Simulation summary

## Cs₂NaLuCl₆ (cesium sodium lutetium chloride) (space group #225), using the Cs₂NaLaCl₆ cell parameters
DFT (PBEsol) results
computed band gap: 4.83 eV

## WPF (space group #187)
LAK results
computed band gap: 0.00 eV

## intermetallic Co₂AgCu (space group #187), using the Co₂AgAl cell parameters
WC results
computed band gap: 0.00 eV

## intermetallic CoCuAl (space group #216), +1.5% biaxial strain parallel to (111)
PW91 results
computed band gap: 0.00 eV

## MgGeSSe (space group #160)
DFT (PBE) results
computed band gap: 0.94 eV

## GaAlN₂ (gallium aluminum nitride) (space group #166), +2% biaxial strain parallel to (0001)
PBE0@PBE results
computed band gap: 3.95 eV

## Al₂TaNbS₈ (aluminum tantalum niobium sulfide) (space group #5), biaxially strained by +3% in the (001) plane, cell otherwise fixed
DFT (PBEsol) results
computed band gap: 1.48 eV

## Li₇TaO₆ (lithium tantalum oxide) (space group #146), uniaxially strained by +1.5% along [0001]
HSE06@PBE results
computed band gap: 6.49 eV

## rutile titanium dioxide (space group #136), uniaxially strained by +2.4% along [001]
HSEsol results
computed band gap: 3.22 eV
experiment: unstrained TiO2 (rutile, P42/mnm): band gap 3.03 eV (direct forbidden)

## orthorhombic dimolybdenum carbide
LAK results
computed band gap: 0.00 eV
experiment: band gap 0 eV (alpha-Mo2C, orthorhombic, a metal, no gap)

## Sr₂OCl₂ (space group #65), under an applied pressure of 1.5 GPa
r2SCAN meta-GGA results
computed band gap: 3.83 eV

## HfNb2N3 (space group P2/m), at 10 GPa
WC results
computed band gap: 0.00 eV

## 6H-BTO, uniaxially strained by -2% along [0001]
DFT (PBE) results
computed band gap: 1.76 eV
experiment: unstrained BaTiO3 (perovskite, P4mm): band gap 3.3 eV (approximate)

## In₅GaAs₆ (indium gallium arsenide) (space group #8), +3.6% biaxial strain parallel to (001)
HSE06 hybrid DFT results
remark: doubtful: the step to a band edge, which was taken from another method's bands, may not hold here
computed band gap: 0.17 eV

## HfSiC2 (space group P3m1), +1.5% biaxial strain in the (0001) plane
PW91 results
computed band gap: 0.80 eV

## ReWMo₂O₁₂ (rhenium tungsten molybdenum oxide) (space group #107), uniaxially strained by +2.4% along [001]
SCAN results
computed band gap: 0.00 eV